According to revTPSS, RuY2Zn (space group No. 123) has a N(E) within ~0.2 eV of EF of 0.676 states/eV per atom.

According to r2SCAN+rVV10, Te4Ti3Zr3 (space group No. 38) (ε_[100] = +2%, uniaxial) (remark: doubtful) has a N(E) within ~0.2 eV of EF of 0.470 states/eV per atom.